Within r²SCAN+rVV10, CoNiAgCu in Pmm2 is found to have a density of states within about 0.2 eV of the Fermi level of 0.672 states/eV per atom, a mean Fermi velocity of 4.021 10⁵ m/s, a spin polarisation near the Fermi level of -57.65 % and a largest spin moment on one atom of 2.050 μB.